Simulation summary

[HSE06] monoclinic Li2As3 (C2/m, monoclinic): calculated band gap E_g = 1.16 eV
[HSE03] monoclinic LuScSi2O7 (C2, monoclinic): calculated band gap E_g = 6.44 eV
[r2SCAN] tetragonal LaInN2 (P4/mmm, tetragonal), at 12 GPa: calculated band gap E_g = 0.00 eV
[GLLB-SC] monoclinic MgZn2Te3 (Cm, monoclinic), +3% uniaxial strain along [100]: calculated band gap E_g = 2.04 eV
[HSE06@PBE] rhombohedral ordered LiTa0.5Nb0.5O3 (R3, rhombohedral), +2.4% biaxial strain in the (0001) plane: calculated band gap E_g = 5.37 eV
[LDA+SOC] rock-salt PbTe (Fm-3m), -1% uniaxial strain along [001]: calculated band gap E_g = 0.19 eV [experiment: unstrained PbTe (Fm-3m): band gap = 0.3 eV (approximate)]
[PBE] cubic ZrPtGe (F-43m, cubic): calculated band gap E_g = 1.19 eV
[PBE] cubic Co4HfAl3 (Im-3m, cubic): calculated band gap E_g = 0.00 eV